DFT results

G₀W₀@PBEsol run on cubic Tl2Au3Te2 [I213, #199], start: PBEsol finished: lifetime of electrons at 2 eV by G0W0 from PBEsol = 6.7 fs, inelastic mean free path of electrons at 2 eV by G0W0 from PBEsol = 2.4 nm, lifetime of holes at 2 eV by G0W0 from PBEsol = 17.7 fs, inelastic mean free path of holes at 2 eV by G0W0 from PBEsol = 4.8 nm, inelastic mean free path of electrons at 5 eV by G0W0 from PBEsol = 1.2 nm
G₀W₀@PBEsol run on MgTi3 [P63/mmc], start: PBEsol finished: lifetime of electrons at 2 eV by G0W0 from PBEsol = 2.99 fs, inelastic mean free path of electrons at 2 eV by G0W0 from PBEsol = 0.5 nm, lifetime of holes at 2 eV by G0W0 from PBEsol = 1.7 fs, inelastic mean free path of holes at 2 eV by G0W0 from PBEsol = 0.5 nm, inelastic mean free path of electrons at 5 eV by G0W0 from PBEsol = 0.3 nm